Simulation summary

Compound, Symmetry, Case, Theory, Remark, Result, experiment
rutile NiF₂, -, "Cl_F defect, 1 in every 16 substituted", r2SCAN meta-GGA, -, a-axis length 4.722 angstrom; lattice constant c 3.088 angstrom; average of the 3 shortest interatomic distances from the doping site 2.221 angstrom; ΔV_atom/V_atom 4.022 %, -
intermetallic BaCo₂Ga₅(010) surface, "Immm, #71", t_film = 6.9 Å, N12, doubtful: it includes the strain energy of another functional's geometry, γ_surf 1.16 J/m2, -
NbVP, P31m, "Mo substituting for V, 1 in 9", PET-OMat-S (machine-learned potential), -, substitution energy 0.50 eV, -
scandium indium gallium nitride (Sc₂InGa₂N₅), "C2/m, #12", -, r2SCAN meta-GGA, -, formation enthalpy -0.89 eV per atom, -
hafnium titanium selenide (Hf₃TiSe₈), "R3̄m, #166", "neutral Seᵢ defect, 24-atom supercell, elemental reference states", rev-vdW-DF2, "doubtful: the cell, or its vacuum, may be too small for this result", formation enthalpy 1.44 eV, -
NiZrGeAs, "P4/nmm, #129", "Al_Ni defect, 1 in every 8 substituted", BEEF-vdW, -, mean density of states in a window of roughly ±0.4 eV centred on EF 0.474 states/eV per atom, -
intermetallic Sc₆Ru₅Sn(001) surface, "Immm, #71", t_film = 6.8 Å, PET-OMat-S (machine-learned potential), -, γ_surf 1.92 J/m2, -
hafnium niobium carbide (Hf₂Nb₂C₃), "C2/m, #12", "(001) surface, t_film = 16.0 Å", r2SCAN meta-GGA, -, γ_surf 2.40 J/m2, -
pyrite-type FeF₂, -, -, HSEsol, -, calculated max. energy gap near EF 3.104 eV; calculated highest occupied to lowest unoccupied eigenvalue gap 3.104 eV; largest single-site spin moment (m_max) 3.750 Bohr magnetons, "FeF2 (P42/mnm): ordered moment = 4 μB (for Fe, 23 K)"
RbCuFCl2, I4/mcm, "(100) surface, 10.9 Å film", DFT-LDA, "doubtful: the k-mesh, or the interpolation on it, may be too coarse", mean density of states in a window of roughly ±0.2 eV centred on EF 0.216 states/eV per atom, -
intermetallic TaW₄(100) surface, "I4/m, #87", t_film = 7.1 Å, DFT-LDA, -, workfunction 4.26 eV, -
CrO₂F₂, "P2₁/c, #14", "vanadium on the chromium site, 1 in every 8 substituted", HSE06 hybrid DFT, doubtful: this method may have relaxed the cell to another structure than the given one, calculated max. energy gap near EF 3.201 eV; calculated highest occupied to lowest unoccupied eigenvalue gap 3.201 eV, -